Q: What does scalar-relativistic ωB97M-V give for the isolated neutral As–In diatomic system (most stable electronic state found, E = 0 for the dissociated atoms) (remark: not checked against measurements)?
A: The energy relative to the separated atoms at R = 0.7 Å is 779.5 eV, the energy relative to the separated atoms at R = 0.8 Å is 479.8 eV, the energy relative to the separated atoms at R = 0.9 Å is 293.3 eV, the energy relative to the separated atoms at R = 1 Å is 179.5 eV, the energy relative to the separated atoms at R = 1.1 Å is 111.5 eV and the energy relative to the separated atoms at R = 1.2 Å is 70.56 eV.